reaction Ru(CH2CHCHCH2)(PhEt)* → Ru(CH2CHCHCH)(PhEt)* + H* on Ru(10-11), PhEt: ethylbenzene
functional: harmonic transition-state theory on r2SCAN+rVV10//rev-vdW-DF2
remark: the same calculation in rev-vdW-DF2 missed its lab check on barriers
common logarithm of the rate constant of the back reaction in s⁻¹ per site, at 300 °C and unit coverages: 9.2

Si₃N₄ (amorphous, surface NH₂: 4.3 nm⁻², surface NH: 4.3 nm⁻²), etch step (*N)3Si(OH) + H2O(g) + H2O(g) → (*N)2Si(OH)2 + *NH + H2O(g) (H2O breaking the Si-N back bond, with a second H2O as the proton's relay), site: Si, initial bonds: O 1.65 Å, N 1.73 Å, N 1.78 Å, N 1.79 Å, bond broken: 1.78 Å, cell area: 1.16 nm²
functional: r2SCAN+rVV10
remark: one patch of a glass that a learned potential made; one site of one small amorphous model; the surface is metastable, as it has a lower form
Si-O distance at the transition state (a bond that the reaction forms): 1.77 Å
O-H distance at the transition state (a bond that the reaction forms): 1.19 Å
N-H distance at the transition state (a bond that the reaction forms): 1.44 Å
O-H bond length at the saddle point, shorter of two broken bonds: 1.13 Å
O-H bond length at the saddle point, longer of two broken bonds: 1.25 Å
silicon–nitrogen separation in the transition state for the bond that breaks: 1.94 Å

pristine anatase TiO₂(101), ordered monolayer of the carboxylic acid C12H24O3 (R-COOH → RCOO* + H*, R = 11-hydroxyundecyl, H* on a surface anion), packing density 2.58 molecules/nm², 1 per supercell
functional: rev-vdW-DF2
tail gauche bond count: 0 per cell
mean molecule–substrate bond count: 2 per molecule
mean bond length between adsorbate O and surface Ti: 2.07 Å

a-In-Ga-O (cation ratio In:Ga = 1:2), H atom (neighbours Ga at 1.60 Å (which has 3 O), In at 1.94 Å (5 O); nearest O at 2.62 and 2.62 Å) at an O vacancy holding one H (charge +1; as H on metal; the missing O was bonded to 1 In and 2 Ga; nearest metals Ga at 1.7 Å, In at 2.0 Å, Ga at 2.6 Å, Ga at 3.3 Å and In at 3.4 Å)
functional: r2SCAN meta-GGA
remark: such values missed their lab check, which had only other elements; a learned potential made the glass
quadrupolar coupling C_Q(²H): 0.097 MHz
quadrupole asymmetry parameter η: 0.11

Cu(CF2C(O)CHC(CF3)O)(cod) adsorbed on Al/Cu-terminated η2-CuAl(001) (axes b < c < a), cod: 1,5-cyclooctadiene
functional: RPBE//rev-vdW-DF2
remark: the same calculation in rev-vdW-DF2 missed its lab check
formation energy referenced to solid Cu and gas-phase CH₄, H₂O, HF and H₂: 19.90 eV

m-HfO₂, Niᵢ center, total magnetic moment 0 μB for q = +2 and 1 μB for q = +1
functional: HSE06 hybrid DFT
remark: a lower electronic state was found; the host also self-traps holes; such energies were too low in their lab check
vertical emission energy for radiative hole capture at charge state +1: 1.36 eV
vertical optical ionization energy, hole to the valence band, initial charge state +2: 4.06 eV

alpha-quartz GeO2 in P3121, F on O's site next to a vacancy of Ge, charge 0, spin 1/2, about C1 symmetry, nucleus: O with 1 Ge at 1.77 Å, with the most spin
functional: r2SCAN on HSE06 geometries
remark: in a test radical the isotropic part was over 25% off the all-electron value
Fermi contact hyperfine coupling a_iso of ¹⁷O: -92.3 MHz
anisotropic ¹⁷O hyperfine coupling constant b (A∥ = a + 2b): -136 MHz

amorphous Ga2O3, Ga atom (bonded to 5 O; 3.44 Å from the defect) at an O vacancy holding one H (charge -1; as H on metal; the missing O was bonded to 3 Ga; nearest metals Ga at 1.6 Å, Ga at 1.9 Å, Ga at 2.1 Å, Ga at 3.2 Å and Ga at 3.4 Å)
functional: HSE06 on r2SCAN geometries
remark: such values missed their lab check; a learned potential made the glass; metals trap two of the electrons
⁷¹Ga quadrupolar coupling constant C_Q: -19.2 MHz

the reaction MoF* → Mo* + F* on Si-terminated Mo3Si(110) precovered with 5.9 F per nm², 1.35 nm² cell
functional: harmonic transition-state theory on rev-vdW-DF2
remark: this method missed its lab check on clean surfaces' barriers; the layer rearranges into a higher form than its reference, and a lower one may exist; the barrier may be too high, as the path starts above the reactants' lowest state; may be too fast, as any rise to the separated fragments isn't counted
log10 of the forward rate coefficient in s⁻¹ at 200 °C: 0.6
log10 of the forward rate coefficient in s⁻¹ at 300 °C: 2.6
log10 of the forward rate coefficient in s⁻¹ at 400 °C: 4.0

α-cristobalite SiO₂(101) at 4.9 NH₂/nm², etch step (*O)3Si(NH2) + HF(g) + H2O(g) → (*O)2SiF(NH2) + *OH + H2O(g) (HF breaking the Si-O back bond, with H2O as the proton's relay), cell area 1.63 nm²
functional: rev-vdW-DF2//r2SCAN+rVV10
remark: not checked against measurements; the surface is metastable, as it has a lower form
total binding energy of the two coadsorbed reactants relative to the free molecules and surface (negative if bound): -1.28 eV
ΔE_rxn with reactants and products at infinite separation: 0.57 eV
energy of the separated products relative to the separated reactants for the best site found: -0.47 eV
relative energy of the adsorbed product state (separated reactants = 0): -0.03 eV

tetragonal BaTiO₃, Crᵢ center
functional: DD-RSH-CAM
remark: the perfect host is probably unstable at 0 K; a lower state may be missing; a further charge may be stable; this method missed its lab check
most positive stable charge state: 6 e
minimum stable charge state: 0.00 e

a-Ga-Zn-O (cation ratio Ga:Zn = 5:1), Ga atom (neighbours O at 1.90, 1.93, 2.00 and 2.08 Å; H at 1.63 Å; nearest metal Ga at 2.85 Å; 1.63 Å from the defect) at interstitial H (charge -1; as H on metal; nearest metals Ga at 1.6 Å, Ga at 1.6 Å, Ga at 2.9 Å, Ga at 3.0 Å and Ga at 3.3 Å)
functional: LAK on r2SCAN geometries
remark: such values missed their lab check; a learned potential made the glass; usually not the lowest form at this charge
⁷¹Ga quadrupolar coupling constant C_Q: -22.0 MHz
quadrupole asymmetry parameter η: 0.64

amorphous In-Ga-Zn oxide (In:Ga:Zn = 3:2:1), O atom (bonded to 2 In and 2 Zn; to 2 In, 1 Ga and 2 Zn without the defect; 3.25 Å from the defect) at interstitial H (charge -1; as H on metal; nearest metals Zn at 1.8 Å, In at 1.8 Å, In at 2.7 Å, Zn at 3.3 Å and Zn at 3.3 Å)
functional: r2SCAN meta-GGA
remark: not checked against measurements; a learned potential made the glass; usually not the lowest form at this charge; without the cell's charged background, about 0.2 eV higher per unit of positive charge; with the core hole its sign may differ
initial-state oxygen 1s core-electron binding energy minus its mean value in the film without defects: -0.48 eV
initial-state contribution to the O 1s binding energy shift, referenced to the same atom with no defect present: 0.03 eV

amorphous indium gallium zinc oxide with an atomic ratio of In:Ga:Zn = 2:3:1, Ga atom (bonded to 4 O; 3.93 Å from the defect) at an O vacancy (charge 0; the missing O was bonded to 2 Ga and 1 Zn; nearest metals Ga at 0.9 Å, Ga at 2.0 Å, Zn at 2.2 Å, Zn at 2.9 Å and Ga at 3.2 Å)
functional: r2SCAN meta-GGA
remark: such values missed their lab check; a learned potential made the glass; includes a lasting rearrangement of the glass
⁷¹Ga quadrupolar coupling constant C_Q: 13.2 MHz
quadrupole asymmetry parameter η: 0.67

Os in P6₃/mmc, under [2-1-10] uniaxial tensile stress
functional: r2SCAN meta-GGA
smallest Christoffel matrix eigenvalue ρv² over all directions at 10% tensile strain: 86.3 GPa

aqueous reaction H15FSi10 (SMILES F[Si]12[SiH2][SiH]3[SiH2][SiH]([SiH2][SiH]([SiH2]3)[SiH2]1)[SiH2]2) + S(O)2(OH)(OOH) → H15FOSi10 (SMILES F[Si]12O[SiH2][SiH]3[SiH2][SiH]([SiH2][SiH]([SiH2]3)[SiH2]1)[SiH2]2) + H2SO4, un-ionized molecules at 1 M in pure water, without explicit solvation
functional: PBE0-D3(BJ)/SMD//B3LYP-D4
remark: checked against only a few measurements
Gibbs free energy of reaction at 25 °C: -495.5 kJ/mol

reaction ScBr3* + Al* → ScBr2* + AlBr* on Al/Sc-terminated Al3Sc(111) precovered with 16.4 Al per nm², supercell area of 1.16 nm²
functional: harmonic transition-state theory on rev-vdW-DF2
remark: this method missed its lab check on clean surfaces' barriers; the surface itself rearranges; the layer rearranges into a lower form than its reference; an adsorbed state may be short-lived; may be too fast, as any rise to the separated fragments isn't counted
log10 of the forward rate constant in s⁻¹ at 200 °C, per site at unit coverages: 6.3
log10 of the forward rate constant in s⁻¹ at 300 °C, per site at unit coverages: 7.4
log10 of the forward rate constant in s⁻¹ at 400 °C, per site at unit coverages: 8.2

ligand-exchange pathway from ReCl₅ + AlI₃ to ReCl₄I + AlClI₂ in the gas phase
functional: PBE0-D3(BJ)//ωB97X-D3(BJ)
remark: not checked against measurements; strong spin-orbit coupling is left out
enthalpy of reaction at 298 K: -23.7 kJ/mol

4H-SiC, nearest-neighbor Cl_C–Al_Si pair, 4H polytype, charge -1, spin 1/2, on the hexagonal site of C and the quasi-cubic site of Si, about C1 symmetry, nucleus: Si with 4 C at 1.88 to 1.90 Å, 2.65 Å from the atom with the most spin
functional: HSE06 hybrid DFT
atomic spin population (Voronoi partitioning): 0.057 electrons
PAW-sphere s spin population of the atom: 0.003 electrons
site-projected net spin of p character (PAW sphere): 0.002 electrons
atomic d spin population ρ_d (PAW sphere): 0.014 electrons

an O vacancy near the interface of amorphous HfO2 on monolayer WS2, 2.2 Å into the amorphous HfO2 from interface 2, at a site bonded to 3 Hf
functional: HSE06+D3(BJ)
remark: one site in one model
net spin magnetic moment in charge state +2: 0.00 μB
shortest Hf···Hf separation across the vacancy, charge state +2: 3.32 Å

F-terminated m-ZrO₂(-111) (18.0 F nm⁻²), reaction Zr* + 4 F* + 3 H2O(g) → Zr vacancy + ZrF(OH)3(g) + 3 HF(g) at a top Zr atom (originally bonded to 6 F; already out on the surface, 6.4 Å from its lattice site), for a reconstructed variant of the surface, lateral cell area 1.33 nm²
functional: RPBE//r2SCAN+rVV10
remark: r2SCAN+rVV10 missed its lab check on which materials etch; the surface has many rebuilt forms, and lower ones may exist; the surface is metastable, as it has a lower form
overall reaction energy per atom removed: 2.70 eV

Co interstitial in a-ZnSnO₃, Fermi level at the middle of the band gap
functional: r2SCAN+rVV10 on r2SCAN geometries
remark: not checked against measurements; a learned potential made the glass; charge or spin leaves the guest in some cells
most stable charge state: 2 e

CH₃N(CH₂)CH₂CH₂N(CH₃)CH₃_ad on the CoAl(110) facet terminated by both Al and Co and already bearing I adatoms at an areal density of 2.2 nm⁻², supercell area of 0.91 nm²
functional: RPBE//rev-vdW-DF2
remark: the same calculation in rev-vdW-DF2 missed its lab check on clean surfaces
formation energy taking CH₄(g), NH₃(g) and H₂(g) as reference states: 8.07 eV
ΔΔE_ads vs. clean surface (positive = weaker binding): 0.25 eV

RuSi in Pm-3m, Cu diffusion by exchange with a vacancy, Si-site substitutional–vacancy pair, vacancy also on the Si site
functional: optB86b-vdW on r2SCAN geometries
remark: not checked against measurements; activation energies built on it missed their lab check
activation energy for migration in three dimensions: 2.03 eV
highest saddle-point energy for solute jumps, relative to the most stable solute–vacancy pair: 2.03 eV

Nb in Im-3m, free-standing 2.05 nm diameter [100] nanowire, 60 atoms per repeat, 300 K, current along the wire
functional: PBEsol on rescaled r2SCAN geometries
remark: not checked against measurements; the k-mesh may miscount a channel
ballistic quantum conductance at ΔE_F = -0.2 eV: 60.3 G₀
ballistic quantum conductance at ΔE_F = -0.1 eV: 56.0 G₀
ballistic quantum conductance at ΔE_F = +0.1 eV: 48.9 G₀
ballistic quantum conductance at ΔE_F = +0.2 eV: 49.5 G₀

the reaction Si3H8* → SiH3SiH2SiH2* + H* on Si-terminated tetragonal WSi2(112) precovered with 12.9 O per nm², 1.24 nm² cell
functional: harmonic transition-state theory on RPBE//rev-vdW-DF2
remark: the surface itself rearranges; it may split as it lands; may include a further rebuilding of the surface; the reactant is unbound in this method, so this means little
log10 of the forward rate coefficient in s⁻¹ at 200 °C: -1.4
log10 of the forward rate coefficient in s⁻¹ at 300 °C: 1.1
log10 of the forward rate coefficient in s⁻¹ at 400 °C: 2.8

a regular Si-O bond near the interface of SiO2 on Si0.5Ge0.5(001) strained to Si, 0.6 Å into the Si0.5Ge0.5 from interface 1, total charge 0, reaction: Si-O + HF → Si-F + H-O
functional: r2SCAN+rVV10 + transition-state theory with a kT/h prefactor
remark: one path at one site in one model; not checked against measurements
log10(k_f/s⁻¹) with zero-point energy correction at 125 °C: 0.5
log10(k_f/s⁻¹) with zero-point energy correction at 400 °C: 5.8
log10 of the ZPE-corrected reverse rate constant in s⁻¹ at 125 °C: 8.5
log10 of the ZPE-corrected reverse rate constant in s⁻¹ at 400 °C: 10.5

amorphous In2O3, O atom (bonded to 3 In; 3.08 Å from the defect) at two interstitial H from a split H2 (charge 0; as one H on metal and a hydroxyl; the metals nearest to either H are In at 1.7 Å, In at 2.7 Å, In at 2.8 Å, In at 2.9 Å and In at 3.2 Å)
functional: r2SCAN meta-GGA
remark: not checked against measurements; a learned potential made the glass; includes a lasting rearrangement of the glass; with the core hole its sign may differ
initial-state oxygen 1s core-electron binding energy minus its mean value in the film without defects: -0.16 eV
initial-state contribution to the O 1s binding energy shift, referenced to the same atom with no defect present: 0.10 eV

clean Ge(100)-p(2×2) surface with asymmetric dimers, I atom (bonded to Ge of the surface) of reacted HI (split into I (on Ge) and H (on Ge)), adsorbed at an areal density of 0.78/nm²
functional: r2SCAN ΔSCF on r2SCAN+rVV10 geometries
remark: not checked against measurements; other products may be lower
E_B(I 3d5/2) − E_B(I 3d5/2, I bonded to H in HI gas): -3.59 eV
initial-state contribution to the I 3d5/2 core-level shift relative to I bonded to H in gas-phase HI: -0.61 eV
final-state effect on the I 3d5/2 core-electron binding energy shift from I bonded to H in gaseous HI: -2.98 eV

Ta at the Σ13 (510)[001] symmetric tilt grain boundary in fcc Cu, substituting for Cu, 3.07 solute atoms per nm²
functional: r2SCAN meta-GGA
smallest distance between an tantalum atom and any copper atom: 2.67 Å
QTAIM (Bader) atomic charge of the Ta solute: 1.31 e
grain boundary expansion relative to the clean boundary, measured along the boundary normal: 0.02 Å

low-density a-InGaZnO₄ model with ρ = 5.24 g·cm⁻³, O atom (bonded to 2 Ga and 1 Zn; to 1 In, 2 Ga and 1 Zn without the defect; 2.86 Å from the defect) at an O vacancy (charge +2; the missing O was bonded to 1 In, 1 Ga and 1 Zn; nearest metals Ga at 2.4 Å, In at 2.5 Å, Zn at 2.6 Å, Ga at 2.8 Å and Zn at 3.3 Å)
functional: r2SCAN meta-GGA
remark: not checked against measurements; a learned potential made the glass; without the cell's charged background, about 0.2 eV higher per unit of positive charge; with the core hole its sign may differ
initial-state oxygen 1s core-electron binding energy minus its mean value in the film without defects: 0.89 eV
initial-state contribution to the O 1s binding energy shift, referenced to the same atom with no defect present: 0.18 eV

TiN in Fm-3m, (111)[1-10] shear loading, all other σ_ij = 0
functional: r2SCAN meta-GGA
volume strain ε_V under 1.4% applied shear strain: 0.0 %
volume strain ε_V under 3.5% applied shear strain: 0.1 %
volume strain ε_V under 7% applied shear strain: 0.4 %
volume strain ε_V under 10.5% applied shear strain: 1.0 %
volume strain ε_V under 14% applied shear strain: 1.7 %
volume strain ε_V under 17.5% applied shear strain: 2.6 %